Computed values

Within DFT (PBEsol), Sn at the bcc Mo Σ11 (332)[1-10] symmetric tilt boundary (one solute per 0.93 nm² of boundary area) (remark: the same calculation in r2SCAN missed its lab check) is found to have a minimum segregation energy over all sites, relative to a substitutional site in bulk Mo (negative if bound) of -0.76 eV.